DFT results

A neutral lattice vacancy (site 4 of 4) in M-carbon (C) (simulation box of 32 atoms) was studied in AM05, where its cell spin magnetic moment equals 2.001 μB and its highest spin magnetic moment among all atomic sites equals 0.398 μB.
Within r2SCAN, a neutral indium monovacancy in barium indium oxide (C2/c, No. 15) (simulation box of 36 atoms) is found to have a cell spin magnetic moment of 3 μB and a highest spin magnetic moment among all atomic sites of 0.757 μB.
A substitutional antimony impurity at the tellurium site (site 1 of 3) in ordered Mg0.5Cd0.5Se0.25Te0.75 (R3m, No. 160) (1 of 12 replaced) was studied in PBEsol (remark: doubtful: the moment doesn't fit the electron count, so bands are partly filled on this k-mesh), where its cell spin magnetic moment equals 0.556 μB and its highest spin magnetic moment among all atomic sites equals 0.114 μB.
A substitutional nitrogen impurity at the oxygen site (site 4 of 6) in CrIn2MnO6 (P1, No. 1) (1 of 18 replaced) was studied in PBEsol, where its cell spin magnetic moment equals 20 μB and its highest spin magnetic moment among all atomic sites equals 3.378 μB.